* La2NbO4 [I-4m2]: DFT (r2SCAN) net magnetic moment μ 0.00 μB/atom
* Pd5Te4 (palladium telluride) [No. 150]: r²SCAN+rVV10 density 8.52 g cm⁻³, E_hull (compound itself excluded from the hull) 60 meV/atom, cohesive energy (E_coh) 3.91 eV/atom, D(E_F) 0.28 per eV per atom
* Cu3NbO4 (copper niobium oxide) [No. 197]: DFT (r2SCAN) density 5.44 g cm⁻³, E_hull (compound itself excluded from the hull) 116 meV/atom, cohesive energy (E_coh) 5.12 eV/atom
* AgCd2AlTe4 [I-42m]: AFQMC on cohesion (with the RPA's size correction) cohesive energy from auxiliary-field quantum Monte Carlo 2.77 eV/atom, proportion of the cohesion energy arising from correlation effects 45 %
* TeSeO [R-3m]: r²SCAN+rVV10 density 6.17 g cm⁻³, E_hull (compound itself excluded from the hull) 254 meV/atom, cohesive energy (E_coh) 3.00 eV/atom
* Zr4V3CrAs4 (zirconium vanadium chromium arsenide) [No. 6], double counting: fixed, bands: pbesol, kelvin: 600: PBEsol+DMFT at 600 K with a fixed double counting, paramagnetic DMFT spectral gap in the paramagnetic state 0.0 eV, DMFT quasiparticle mass enhancement m*/m_b 1.45, DMFT electronic specific heat coefficient per formula unit 29.3 mJ/(mol K²), maximum persistent local magnetic moment along one axis in the paramagnetic state (DMFT) 0.89 μ_B, largest equal-time local moment along one axis in DMFT 2.20 μ_B
* Mn7Ir2Ga intermetallic [No. 141]: DFT (r2SCAN) maximum local moment m_max 3.79 μ_B, magnetic polarization J 0.00 T, absolute value of the spin polarization at E_F 0.00 %, energy of the lowest non-ferromagnetic order relative to the ferromagnetic state -270 meV per magnetic atom
* LiMnSBr [No. 31]: r²SCAN+U+rVV10 density 3.10 g cm⁻³, E_hull (compound itself excluded from the hull) 65 meV/atom
* Li3Y2InF12 (lithium yttrium indium fluoride) [No. 15]: DFT (r2SCAN) formation energy -3.69 eV/atom
* Bi2SiS5 [No. 2]: HSE06+D3 formation energy -0.54 eV/atom
* Zr12Ti3CrRu8O4 [No. 166], double counting: fixed, bands: r2scan, kelvin: 600: r²SCAN+DMFT at 600 K with a fixed double counting, paramagnetic DMFT spectral gap in the paramagnetic state 0.0 eV, local magnetic moment at long times in dynamical mean-field theory 2.21 μ_B, DMFT instantaneous local magnetic moment 2.85 μ_B
* BaCaCl4F16 [No. 82]: r²SCAN+rVV10 E_hull (compound itself excluded from the hull) 26 meV/atom
* Zn2PdIrS5 (zinc palladium iridium sulfide) [No. 6]: r²SCAN+rVV10 average volume per atom 18.1 Å^3/atom
* NiTa4N3 (nickel tantalum nitride) [No. 194]: DFT (r2SCAN) formation energy -0.84 eV/atom
* TaTc2O9 (tantalum technetium oxide) [No. 164]: PBEsol+DMFT at 600 K, paramagnetic DMFT quasiparticle mass enhancement m*/m_b 1.13, DMFT electronic specific heat coefficient per formula unit 24.5 mJ/(mol K²), largest equal-time local moment along one axis in DMFT 1.75 μ_B, maximum persistent local magnetic moment along one axis in the paramagnetic state (DMFT) 0.29 μ_B, DMFT spectral gap in the paramagnetic state 0.0 eV
* BeIn2Si5S12 [No. 1]: DFT (r2SCAN) formation energy -0.73 eV/atom